Computed values

With r²SCAN, we obtain for VGdO₄ (I4₁/a, #88) (elements: metals) an energy of the cheapest swap of two unlike atoms of 5.47 eV.
Calculations on RbAs (P2₁2₁2₁, #19) with r²SCAN (remark: another defect is cheaper) yield an energy of the cheapest swap of two unlike atoms of 2.20 eV.
With r2SCAN+rVV10, we obtain for GaCdAgSe₃ (Cm, #8) an energy of the cheapest swap of two unlike atoms of 0.15 eV.
Calculations on TaYN₃ (P2₁/c, #14) with r²SCAN yield an energy of the cheapest swap of two unlike atoms of 2.69 eV.